{"compound": "Pca2_1 Hf0.5Zr0.5O2 (100) slab in vacuum (6 cation layers)", "system": "polar axis c, Hf and Zr in alternate planes, with 2 × (O replaced by NH) on each face per 26 Å² cell", "method": "PBEsol on r²SCAN+rVV10 geometries", "remark": "not checked against measurements", "surface energy γ (mean of both faces, relative to the crystal and free NH3 and H2O at 0 K) [J/m^2]": 2.76, "relative energy ΔE with the bulk m-phase (P21/c) and isolated NH3 and H2O at 0 K as reference states [meV per cation]": 787.8, "E_rel of the parent crystal (reference: bulk monoclinic P21/c) [meV per cation]": 55.2, "reaction energy relative to the bare film per O replaced by NH, with NH3 consumed and H2O released (negative if favorable) [eV]": 0.969}
{"compound": "amorphous indium gallium zinc oxide with an atomic ratio of In:Ga:Zn = 1:3:6", "system": "Ga atom (bonded to 4 O; 3.23 Å from the defect) at an O vacancy (charge 0; the missing O was bonded to 1 Ga and 3 Zn; nearest metals Zn at 2.1 Å, Zn at 2.1 Å, Zn at 2.5 Å, Ga at 2.6 Å and Ga at 3.1 Å)", "method": "LAK on r²SCAN geometries", "remark": "such values missed their lab check; a learned potential made the glass", "nuclear quadrupole coupling constant C_Q of ⁷¹Ga [MHz]": 14.5}
{"compound": "clean (100)-oriented TiN surface", "system": "reaction [C2H3O2]* + MoOCl4 → Cl* + [C2H3O2]MoOCl3* at a full inhibitor layer of acetic acid (bound by AcOH → C2H3O2* + ½ H2; 5.6 per nm²), 1.78 nm² cell, gas at 10 Pa", "method": "transition-state theory on rev-vdW-DF2//r²SCAN+rVV10", "remark": "not checked against measurements; an unconfirmed saddle; each molecule is taken to wait as the bound ion; with estimated vibrations", "log10 of the reverse rate constant in s⁻¹ at 400 °C": -0.4}
{"compound": "AlH2(CH3) adsorbed on Al-terminated Al3Ti(110)", "method": "RPBE//rev-vdW-DF2", "remark": "the same calculation in rev-vdW-DF2 missed its lab check", "binding energy to the surface (negative if bound) [eV]": -1.49, "reaction energy of formation from solid aluminum, gaseous CH4 and gaseous H2 [eV]": 0.05}